Computed values

compound & symmetry & theory & result \\
\hline
Np(SeO3)2 & No. 14 & r2SCAN+U & saturation magnetic polarisation Js 0.26 T \\
Ba2LaRh4Sb3 & No. 115 & r2SCAN & saturation magnetic polarisation Js 0.031 T; spin polarization at the Fermi level 2 % \\
Cs2RbCr2Br7 & No. 139 & r2SCAN+U+rVV10 & saturation magnetic polarisation Js 0.24 T; spin polarization at the Fermi level 100 % \\
CaEuPBr & No. 160 & r2SCAN+rVV10 & saturation magnetic polarisation Js 0.74 T; spin polarization at the Fermi level 99 % \\
KNa2HgF6 & No. 146 & r2SCAN & saturation magnetic polarisation Js 0.074 T; spin polarization at the Fermi level -100 % \\
La6CuAs2 & No. 189 & r2SCAN+rVV10 & saturation magnetic polarisation Js 0.019 T; spin polarization at the Fermi level -5 % \\
Tl2CdVF6 & No. 225 & r2SCAN+U & saturation magnetic polarisation Js 0.22 T \\
YbOSe & P4/nmm & r2SCAN & saturation magnetic polarisation Js 0.14 T; spin polarization at the Fermi level -91 % \\